Within PET-OMAD-S (machine-learned potential), Hf4C in Pm-3m is found to have an energy of formation of -0.33 eV per atom.
ZrNbVMn in P4/mmm (1 + 1 superlattice) was studied in PBEsol, where its energy of formation equals 0.03 eV per atom.
TaNbAu8Ag2 in P4/mmm (1 + 1 superlattice) was studied in HSE06 (remark: doubtful: it includes the strain energy of another functional's geometry), where its energy of formation equals -0.06 eV per atom.
LaIr2AsSi in I4mm was studied in optB88-vdW (remark: doubtful: it includes the strain energy of another functional's geometry), where its energy of formation equals -0.75 eV per atom.
vanadium boride (VB) in Pnma was studied in PET-MAD-S 1.6 (machine-learned potential), where its energy of formation equals -0.91 eV per atom. In experiments on VB (Cmcm), the formation enthalpy is -138.49 kJ/mol (298 K).
intermetallic BaSrPb₄ in P2/m (SL with (m, n) = (1, 1)) was studied in LDA, where its energy of formation equals -0.50 eV per atom.
gadolinium hydride (GdH₃) in P6₃/mmc was studied in r2SCAN, where its energy of formation equals -0.67 eV per atom.
Within PBEsol, intermetallic BaPtGaSn₂ in I4mm is found to have an energy of formation of -0.74 eV per atom.
CoIn2 in P4/mmm was studied in HSE06 (remark: doubtful: it includes the strain energy of another functional's geometry), where its energy of formation equals 0.18 eV per atom.
Within SCAN+rVV10, intermetallic Mo₂CoNi in I4/mmm (remark: doubtful: it includes the strain energy of another functional's geometry) is found to have an energy of formation of 0.04 eV per atom.
Within vdW-DF-C09, HfZrSi2Se8 in I-4 (remark: doubtful: it includes the strain energy of another functional's geometry) is found to have an energy of formation of -0.72 eV per atom.
NbZn2Tl in P4/mmm was studied in RPA@r²SCAN, where its energy of formation equals 0.05 eV per atom.